* HfSbS4 (C2/m): r2SCAN+rVV10 elastic tensor component C46 -15.1 GPa